- (11-20)-oriented ordered ScP0.5As0.5 surface (P63/mmc), film thickness 7.5 Å: MACE-MPA-0 (machine-learned potential) surface energy σ 1.24 J m⁻²